Computed values

With transition-state theory on r2SCAN+rVV10, we obtain for the reaction [C8H17S]* + RuO4 → [C8H17S]ORuO3* at a full inhibitor layer of 1-octanethiol (bound by OctSH → C8H17S* + ½ H2; 5.7 per nm²) on bare Ru(0001) (1.57 nm² cell, gas at 10 Pa) (remark: not checked against measurements; from a constrained structure, not a true saddle; other bonds change too; the adsorbed precursor is ionized, so this holds only at about one per cell; the top may be a constrained point on the way into the layer; with estimated vibrations) a log₁₀ of the net reaction rate per surface site (s⁻¹) at 150 °C, side reactions ignored of -2.0, a log₁₀ of the net reaction rate per surface site (s⁻¹) at 250 °C, side reactions ignored of -1.5 and a log₁₀ of the net reaction rate per surface site (s⁻¹) at 350 °C, side reactions ignored of -1.1. With transition-state theory on optB88-vdW//r2SCAN+rVV10, we obtain for (cyclopentadienyl)tris(dimethylamido)hafnium adsorbed on a full inhibitor layer of 1,2,4-triazole (bound by triazole + OH* → C2H2N3* + H2O; 4.2 per nm²), less one molecule per cell, on amorphous HfO2 with 6.7 OH per nm² (1.19 nm² cell) (remark: not checked against measurements; one patch of a glass that a learned potential made; with estimated vibrations) a kB T² d ln k_des/dT for molecular desorption at 250 °C of 1.10 eV, a common logarithm of k_des in s⁻¹ for the molecularly adsorbed species leaving intact at 150 °C of 5.9, a common logarithm of k_des in s⁻¹ for the molecularly adsorbed species leaving intact at 250 °C of 8.5 and a common logarithm of k_des in s⁻¹ for the molecularly adsorbed species leaving intact at 350 °C of 10.2. Calculations on the reaction Cl* + Si3H8 → SiH3* + SiH2(SiH3)Cl on Cl-capped silicon (100)-(2×1) surface, one Cl on each atom of the dimers (1.18 nm² cell) with r2SCAN+rVV10 (remark: not checked against measurements; other bonds change too) yield a reaction energy from the separated reactants to the adsorbed products of -0.52 eV, a ΔE, separated reactants → separated products of -0.23 eV and a gaseous product desorption energy of 0.29 eV. With transition-state theory on rev-vdW-DF2//r2SCAN+rVV10, we obtain for the reaction Hf(NMe2)4 → C8H23HfN4* + H* (by C-H scission, on the surface's metal atoms; Hf(NMe2)4 = tetrakis(dimethylamido)hafnium) at a full inhibitor layer of butanethiol (bound by BuSH → C4H9S* + ½ H2; 5.0 per nm²) on Mo(110) + (2×1)-O(3-fold hollow) at θ = 1/2 (1.82 nm² cell, gas at 10 Pa) (remark: not checked against measurements; a higher saddle may lie on the way; a product has no bond to the surface, and might desorb; an unconfirmed saddle; its electronic state is in doubt; with estimated vibrations) a log₁₀ of the net reaction rate per surface site (s⁻¹) at 150 °C, side reactions ignored of -48.3, a log₁₀ of the net reaction rate per surface site (s⁻¹) at 250 °C, side reactions ignored of -40.5 and a log₁₀ of the net reaction rate per surface site (s⁻¹) at 350 °C, side reactions ignored of -35.2. With transition-state theory on optB88-vdW//r2SCAN+rVV10, we obtain for pentakis(dimethylamido)tantalum adsorbed on a full inhibitor layer of aniline (bound by aniline → C6H6N* + ½ H2; 3.9 per nm²) on bare TaN(100) (cubic, distorted) (1.54 nm² cell) (remark: not checked against measurements; its electronic state is in doubt; the ideal slab's distortion is peculiar to this cell; with estimated vibrations) a common logarithm of k_des in s⁻¹ for the molecularly adsorbed species leaving intact at 150 °C of 10.1 and a common logarithm of k_des in s⁻¹ for the molecularly adsorbed species leaving intact at 250 °C of 11.9. With r2SCAN+rVV10, we obtain for bis(ethylcyclopentadienyl)ruthenium adsorbed on a full inhibitor layer of butyltrihydroxysilane (bound by Si(nBu)(OH)3 → SiC4H11O3* + ½ H2; 5.4 per nm²) on clean copper (111) surface (1.48 nm² cell) (remark: the reference layer relaxed to a lower form) a shortest ruthenium–hydrogen distance, from the molecule to an inhibitor of 3.11 Å, a z-position of the precursor Ru relative to the top heavy atom of the undisturbed layer of 3.2 Å and a sum of the Bader net atomic charges over the adsorbed molecule of 0.02 e. Calculations on the reaction MoCl5 → MoCl4* + Cl* at a full inhibitor layer of trimethoxy(propyl)silane (bound by Si(nPr)(OMe)3 → SiC6H15O3* + ½ H2; 1.4 per nm²), less one molecule per cell, on clean cobalt (0001) surface (1.47 nm² cell) with r2SCAN+rVV10 (remark: not checked against measurements; an unconfirmed saddle) yield an ETS relative to the separated reactants of -4.88 eV and a barrier height measured from the adsorbed state of 0.04 eV. Calculations on the reaction Ru(dmpd)* + H2 → RuH(dmpd)* + H* (with that H on an atom that held the fragment) on amorphous WO3 with 4.1 OH per nm² (a model of tungsten's native oxide), carrying the product of O-H* + Ru(dmpd)2 → O-Ru(dmpd)* + Hdmpd (1.46 nm² cell, gas at 10 Pa) with transition-state theory on rev-vdW-DF2//r2SCAN+rVV10 (remark: not checked against measurements; an unconfirmed saddle; one patch of a glass that a learned potential made; the path was followed in a higher electronic state; the precursor's own reaction is doubtful; with estimated vibrations) yield a log10 of the surface reaction rate constant relative to the adsorbed state, k in s⁻¹, T = 250 °C of -1.7. Calculations on the reaction [C5H7O2]* + HfCl4 → Cl* + [C5H7O2]HfCl3* at a full inhibitor layer of acetylacetone (enol) (bound by Hacac + OH* → C5H7O2* + H2O; 2.8 per nm²), less one molecule per cell, on OH-covered Cu2O(100) (5.6 bridging OH per nm²), a model for native Cu oxide (1.43 nm² cell) with rev-vdW-DF2//r2SCAN+rVV10 (remark: not checked against measurements; in the adsorbed product the ligand only bridges to the surface) yield a reaction energy from the separated reactants to the adsorbed products of -1.08 eV. Calculations on the reaction Ru(chd)(CO)2* + H2 → Ru(chd)(CO)2(H2) (which leaves the surface) on amorphous Al2O3 with 7.2 OH per nm², carrying the product of Ru(chd)(CO)3 → Ru(chd)(CO)2* + CO (1.11 nm² cell) with optB88-vdW//r2SCAN+rVV10 (remark: not checked against measurements; one patch of a glass that a learned potential made; the saddle may be that of another motion; the slab has a lower form) yield a barrier height measured from the adsorbed state of 0.68 eV and an ETS relative to the separated reactants of 0.56 eV. With transition-state theory on r2SCAN+rVV10, we obtain for the reaction C4H4N* + H2 → pyrrole + H* at a full inhibitor layer of pyrrole (bound by pyrrole → C4H4N* + ½ H2; 3.9 per nm²) on clean TiN(100) (1.78 nm² cell, gas at 10 Pa) (remark: this method missed its lab check on layers' densities and losses; a lower path may exist; includes a rearrangement of the surface) an Arrhenius activation energy Ea with the adsorbed state as initial state, T = 250 °C of 0.88 eV, a log10 of the attempt frequency for reaction from the adsorbed state in s⁻¹ at 250 °C of 12.5 and a log10 of the surface reaction rate constant relative to the adsorbed state, k in s⁻¹, T = 250 °C of 4.0. Calculations on H2O adsorbed on a full inhibitor layer of ethanol (bound by EtOH → C2H5O* + ½ H2; 4.2 per nm²) on clean platinum (111) surface (1.67 nm² cell) with RPBE//r2SCAN+rVV10 (remark: r2SCAN+rVV10 missed its lab check on layers' densities and losses) yield an E_ads of the molecule (negative = bound) of -0.11 eV. With transition-state theory on rev-vdW-DF2//r2SCAN+rVV10, we obtain for H2 adsorbed on product state of O-H* + Ru(EtCp)(NC4H4) → O-Ru(EtCp)* + pyrrole on a-SiO2 at 4.1 OH nm⁻² (1.45 nm² cell, gas at 10 Pa) (remark: not checked against measurements; one patch of a glass that a learned potential made; the precursor's own reaction is doubtful; the slab has a lower form) a log10(equilibrium coverage) of the molecularly adsorbed species at 250 °C, as a fraction of sites and with reactions neglected of -7.4. Calculations on tetrakis(dimethylamido)hafnium adsorbed on a full inhibitor layer of 3-hexyne (bound by hexyne → C6H10*; 0.6 per nm²) on disordered RuO2 layer on Ru(0001), with 3.8 OH per nm² (a model of ruthenium's native oxide) (1.57 nm² cell) with rev-vdW-DF2//r2SCAN+rVV10 (remark: not checked against measurements; its electronic state is in doubt; one patch of a glass that a learned potential made) yield an E_ads of the molecule (negative = bound) of -2.60 eV. With transition-state theory on ωB97M-V//r2SCAN+rVV10, we obtain for the reaction C2H5O* + H2 → EtOH + H* at a full inhibitor layer of ethanol (bound by EtOH + OH* → C2H5O* + H2O; 3.4 per nm²) on amorphous MoO3 with 4.1 OH per nm² (a model of molybdenum's native oxide) (1.46 nm² cell, gas at 10 Pa) (remark: r2SCAN+rVV10 missed its lab check on layers' densities and losses; one patch of a glass that a learned potential made; the loss may only thin the layer) a log₁₀ of the net reaction rate per surface site (s⁻¹) at 150 °C, side reactions ignored of -17.4, a log₁₀ of the net reaction rate per surface site (s⁻¹) at 250 °C, side reactions ignored of -13.7, a log₁₀ of the net reaction rate per surface site (s⁻¹) at 350 °C, side reactions ignored of -11.1 and a log₁₀ of the net reaction rate per surface site (s⁻¹) at 450 °C, side reactions ignored of -9.3. With transition-state theory on optB88-vdW//r2SCAN+rVV10, we obtain for the reaction O-H* + MoO2Cl2 → O-MoOCl2(OH)* on (0001)-oriented hexagonal La2O3 with a hydroxyl-terminated surface carrying 10.0 OH sites per nm² (1.20 nm² cell, gas at 10 Pa) (remark: r2SCAN+rVV10 missed its lab check on sticking probabilities; a higher saddle may lie on the way; includes a surface proton's move; other bonds change too; the saddle may be that of another motion; the slab has a lower form; the surface has many forms, and lower ones may exist; with estimated vibrations) a log10 of the surface reaction rate constant relative to the adsorbed state, k in s⁻¹, T = 250 °C of 4.7. With r2SCAN+rVV10, we obtain for bis(cyclopentadienyl)dihydridomolybdenum adsorbed on a-Ta2O5 (4.7 OH/nm²) (1.27 nm² cell) (remark: not checked against measurements; one patch of a glass that a learned potential made; the slab has a lower form) an E_ads of the molecule (negative = bound) of -1.33 eV. With rev-vdW-DF2//r2SCAN+rVV10, we obtain for the reaction O-H* + Ru(cymene)(chd) → O-Ru(cymene)(chd·H)* (Ru(cymene)(chd) = (1,3-cyclohexadiene)(p-cymene)ruthenium) on wurtzite CoO(0001) with 5.7 bridging OH per nm² (a model of cobalt's native oxide) (1.40 nm² cell) (remark: r2SCAN+rVV10 missed its lab check on barriers; a lower path may exist; this method nearly closes the oxide's gap) a barrier height measured from the adsorbed state of 0.97 eV and an ETS relative to the separated reactants of 0.02 eV. With rev-vdW-DF2//r2SCAN+rVV10, we obtain for the reaction MoCp2H2 → C10H11Mo* + H* (by C-H scission; MoCp2H2 = bis(cyclopentadienyl)dihydridomolybdenum) at a full inhibitor layer of aniline (bound by aniline → C6H6N* + ½ H2; 2.7 per nm²) on clean tungsten (110) surface (1.48 nm² cell) (remark: not checked against measurements; the inhibitors move aside, over an unknown barrier) a reaction energy from the separated reactants to the adsorbed products of -0.10 eV. Calculations on the reaction [C4H8O]H* + MoCl5 → [C4H8O]MoCl4* + HCl at a full inhibitor layer of butanal (bound by butanal + H* → C4H9O*; 3.0 per nm²), less one molecule per cell, on hydroxylated m-ZrO2(-111), bridging OH coverage 4.5 nm⁻² (1.33 nm² cell) with optB88-vdW//r2SCAN+rVV10 (remark: not checked against measurements; other bonds change too) yield an ETS relative to the separated reactants of -1.30 eV, a barrier height measured from the adsorbed state of 0.34 eV and a ΔE, separated reactants → separated products of -1.98 eV. Calculations on H2 adsorbed on amorphous Si3N4 with 4.3 NH2 and 4.3 NH per nm², carrying the product of RuCpEt(CO)2 → RuC9H10O2* (with new covalent bonds) (1.16 nm² cell, gas at 10 Pa) with transition-state theory on r2SCAN+rVV10 (remark: not checked against measurements; one patch of a glass that a learned potential made; the reference surface relaxed to a lower form; the slab has a lower form) yield a log10(equilibrium coverage) of the molecularly adsorbed species at 250 °C, as a fraction of sites and with reactions neglected of -7.9. Calculations on the reaction Ru(chd)(CO)2* + H2 → RuH(CO)2(chd·H)* on AlN(0001), with NH2 on three in four of the top Al atoms and NH3 on the rest, carrying the product of Ru(chd)(CO)3 → Ru(chd)(CO)2* + CO (1.00 nm² cell, gas at 10 Pa) with transition-state theory on r2SCAN+rVV10 (remark: not checked against measurements; the polar slab has an unscreened field; the surface rearranged as it relaxed) yield a log10 of the attempt frequency for reaction from the adsorbed state in s⁻¹ at 250 °C of 12.8 and a log10 of the surface reaction rate constant relative to the adsorbed state, k in s⁻¹, T = 250 °C of 8.8. Calculations on (dimethylamino)trimethylsilane adsorbed on bare β-Mo2N(001) (1.44 nm² cell) with transition-state theory on optB88-vdW//r2SCAN+rVV10 (remark: not checked against measurements; its electronic state is in doubt; r2SCAN+rVV10's magnetism here may be an artefact; the slab has a lower form) yield a kB T² d ln k_des/dT for molecular desorption at 250 °C of 1.36 eV, a common logarithm of k_des in s⁻¹ for the molecularly adsorbed species leaving intact at 150 °C of 3.4, a common logarithm of k_des in s⁻¹ for the molecularly adsorbed species leaving intact at 250 °C of 6.6, a common logarithm of k_des in s⁻¹ for the molecularly adsorbed species leaving intact at 350 °C of 8.7 and a common logarithm of k_des in s⁻¹ for the molecularly adsorbed species leaving intact at 450 °C of 10.1. Calculations on the reaction Si-H* + HfCp(NMe2)3 → Si-NMe2* + HfH(C5H5)(NMe2)2 (HfCp(NMe2)3 = (cyclopentadienyl)tris(dimethylamido)hafnium) on fully H-covered 4H-SiC(0001) with one adatom on each top Si site (0.98 nm² cell) with rev-vdW-DF2//r2SCAN+rVV10 (remark: not checked against measurements; on the hexagonally stacked one of this polytype's two terraces) yield a reaction energy from the separated reactants to the adsorbed products of 0.15 eV, a ΔE, separated reactants → separated products of 0.76 eV and a gaseous product desorption energy of 0.61 eV. With transition-state theory on r2SCAN+rVV10, we obtain for MoF6 adsorbed on clean iridium (111) surface (1.02 nm² cell) (remark: the adsorbed molecule has a nearly broken bond) a kB T² d ln k_des/dT for molecular desorption at 250 °C of 0.91 eV, a log10 of the pre-exponential factor for molecular desorption in s⁻¹ at 250 °C of 17.0, a common logarithm of k_des in s⁻¹ for the molecularly adsorbed species leaving intact at 150 °C of 6.2, a common logarithm of k_des in s⁻¹ for the molecularly adsorbed species leaving intact at 250 °C of 8.3, a common logarithm of k_des in s⁻¹ for the molecularly adsorbed species leaving intact at 350 °C of 9.6 and a common logarithm of k_des in s⁻¹ for the molecularly adsorbed species leaving intact at 450 °C of 10.6. With ωB97M-V//r2SCAN+rVV10, we obtain for the reaction O-H* + RuCp2 → O-Ru(C5H5)* + CpH (RuCp2 = bis(cyclopentadienyl)ruthenium) on amorphous Si2N2O substrate exposing 1.7 NH2, 3.4 OH and 3.4 NH sites per square nanometer (1.18 nm² cell) (remark: not checked against measurements; its edge-sharing tetrahedra may be unusually reactive; one patch of a glass that a learned potential made; the slab has a lower form) a reaction energy from the separated reactants to the adsorbed products of 0.84 eV, a ΔE, separated reactants → separated products of 2.37 eV and a gaseous product desorption energy of 1.52 eV.